Simulation summary

[r²SCAN+rVV10 and r²SCAN] ordered Sn₀.₅Ge₀.₅Se (Pmc2₁, orthorhombic) (remark: signs depend on the cell's orientation): piezoelectric strain coefficient (d15) = -3.6 pC/N, piezoelectric strain coefficient (d24) = -6.1 pC/N, piezoelectric strain coefficient (d31) = -1.0 pC/N, piezoelectric strain coefficient (d32) = -3.8 pC/N, piezoelectric strain coefficient (d33) = -14.3 pC/N
[DFT-r2SCAN] SrSiO₃ (strontium metasilicate) (P2₁2₁2₁, orthorhombic) (remark: signs depend on the cell's orientation): piezoelectric strain coefficient (d14) = -3.4 pC/N, piezoelectric strain coefficient (d25) = -1.0 pC/N, piezoelectric strain coefficient (d36) = -4.0 pC/N
[DFT-r2SCAN] Sr₆Ta₂O₁₁ (P1, triclinic) (remark: signs depend on the cell's orientation): piezoelectric strain coefficient (d31) = -0.3 pC/N, piezoelectric strain coefficient (d32) = 0.5 pC/N, piezoelectric strain coefficient (d33) = -0.2 pC/N, piezoelectric strain coefficient (d34) = 0.1 pC/N, piezoelectric strain coefficient (d35) = 0.9 pC/N, piezoelectric strain coefficient (d36) = -0.6 pC/N
[r²SCAN+rVV10 and r²SCAN] Ba₂MgHfS₅ (Cmc2₁, orthorhombic) (remark: signs depend on the cell's orientation): piezoelectric strain coefficient (d15) = 5.1 pC/N, piezoelectric strain coefficient (d24) = 1.9 pC/N, piezoelectric strain coefficient (d31) = -4.1 pC/N, piezoelectric strain coefficient (d32) = -1.7 pC/N, piezoelectric strain coefficient (d33) = 11.2 pC/N